Formula, Space group, Case, Theory, Remark, Result
clean CoSi₂(111) surface with Si–Co–Si trilayer termination, -, "O atom (bonded to H and C, and to Si of the surface) of intact adsorbed MeOH, surface coverage 0.91 nm⁻²", RPBE ΔSCF on r2SCAN+rVV10 geometries, not checked against measurements, "core-level O 1s binding-energy shift (relative to O bonded to H and C in gaseous MeOH, after adding the adsorbate-free surface's work function) 0.13 eV"
wurtzite zinc oxide, -, "ruthenium on the zinc site (Ru_Zn), charge +1, spin 5/2, about C3v symmetry, nucleus: O with 3 Zn at 2.02 Å and 1 Ru at 2.05 Å, 2.05 Å from the atom with the most spin, mean of 4 alike", HSE06, -, net p spin on the atom (in its PAW sphere) 0.200 electrons
gaseous hafnium tetrachloride (HfCl4), -, "Hf atom (bonded to 4 Cl), isolated molecular species", PBEsol ΔSCF on r2SCAN+rVV10 geometries, "its lab check passed, but lacked some of these elements; its calibration, in a metal, may not carry over; less sure for a transition metal in a compound", "core-level Hf 4f7/2 binding energy (from the vacuum level, calibrated to one measured line) 23.89 eV"
rhodium silicide, "Pnma, orthorhombic", "free-standing wire, 1.06 nm across and running along [010],, modeled as a periodic Rh₁₀Si₁₀ cell of 20 atoms", r²SCAN, -, share of the bulk's bonds lost in the ideal cut (bonds of up to 2.89 Å) 24 %; share of undercoordinated atoms in the ideal cut 65 %
alpha-aluminum oxide, -, "rhodium on the aluminum site (Rh_Al), neutral defect, directionally averaged", PBEsol (partly with r2SCAN force constants) + T-matrix and Boltzmann transport, the same calculation in r2SCAN missed its lab check, threshold defect concentration (lowering the lattice thermal conductivity at 300 K by 10%) 4e+19 cm⁻³; threshold defect concentration (lowering the lattice thermal conductivity at 300 K by 50%) 6.6e+20 cm⁻³
oxygen vacancy in amorphous In–Ga–Zn–O (In:Ga:Zn = 10:1:1), -, "177-atom model no. 3, E_F = E_CBM, chemical potential from ½O₂", r²SCAN, a learned potential made the glass; not checked against measurements, formation energy at the most stable site (charge 0) 2.58 eV
the reaction Me-amd* + N2H4* → HMe-amd* + NH2NH* on Cu(111), -, "HMe-amd: N,N'-dimethylacetamidine, Me-amd: N,N'-dimethylacetamidinate", optB88-vdW//rev-vdW-DF2, not checked against measurements, reaction energy (each species adsorbed separately) 0.07 eV
Ir(CH₂CHCHCH₂)(a) → Ir(a) + CH₂CHCHCH₂(a) on the (211) face of iridium, -, -, harmonic transition-state theory on rev-vdW-DF2, "this method missed its lab check on barriers; the barrier may be too low, as DFT didn't follow the whole path; the saddle is mainly another motion than the bond's breaking", "log10 of the forward rate constant in s⁻¹ (200 °C) 2.8; log10 of the forward rate constant in s⁻¹ (300 °C) 4.5; log10 of the forward rate constant in s⁻¹ (400 °C) 5.7; log10 of the backward rate constant in s⁻¹ (300 °C, per site at unit coverages) 4.1"
gaseous [B(OiPr)3]2, -, -, PBE0-D3(BJ), -, dipole moment 0.00 D; HOMO energy -7.80 eV; calculated HOMO-LUMO gap 7.59 eV; zero-point energy 1591.3 kJ/mol; standard entropy at 298 K 864 J/(mol K); harmonic wavenumber of the strongest infrared band 1450 cm-1
tantalum(V) nitride, "Cmcm, orthorhombic", "chromium on the tantalum site (Cr_Ta), Wyckoff position 8f, coordinated by 6 N at 2.09 Å on average", DD-RSH-CAM, this method missed its lab check, highest stable charge 1 e; lowest stable charge -2 e
gas-phase reaction Al(CH3)Br2 → Al(CH3)Br + Br, -, -, optB88-vdW//PBE0-D3(BJ), not checked against measurements, reaction enthalpy at 298 K 403.1 kJ/mol
one K atom on free-standing monolayer 1H-WSe2 with two neighbouring empty Se columns, -, where it lands, r2SCAN+rVV10, this method missed its lab check, distance from the sheet's mid-plane 3.35 Å
an isolated pair of neutral O and Mn atoms, -, lowest electronic state found, scalar-relativistic r2SCAN, -, energy of the next electron configuration found above the lowest (0.4 Å apart) 0.05 eV; energy of the next electron configuration found above the lowest (0.45 Å apart) 0.03 eV; energy of the next electron configuration found above the lowest (0.5 Å apart) 0.88 eV; energy of the next electron configuration found above the lowest (0.6 Å apart) 0.80 eV; energy of the next electron configuration found above the lowest (0.7 Å apart) 0.92 eV; energy of the next electron configuration found above the lowest (0.9 Å apart) 0.77 eV
isolated neutral B–Hg atom pair, -, "lowest-energy state found, classical scattering from the repulsive branch, B incident on Hg at rest, as a function of laboratory energy", scalar-relativistic r2SCAN, not checked against measurements, nuclear stopping cross section (at 105 eV) 28.0 eV Å²; nuclear stopping cross section (at 316 eV) 49.1 eV Å²; nuclear stopping cross section (at 1054 eV) 79.0 eV Å²; nuclear stopping cross section (at 3162 eV) 107 eV Å²
am-InGaZnO₄, -, "O atom (bonded to 3 In and 1 Ga at 1.87 to 2.47 Å), defect-free, melt-quenched sample 5", LAK on r2SCAN geometries, such values missed their lab check; a learned potential made the glass, quadrupole coupling C_Q of ¹⁷O 2.77 MHz
gaseous MoF2Cl3⁻, -, "triplet, anion of: trichlorodifluoromolybdenum", r2SCAN-D4//ωB97X-D3(BJ), "the singlet is spin-contaminated, so the true gap is probably about twice this", electronic energy of the singlet relative to the triplet 0.36 eV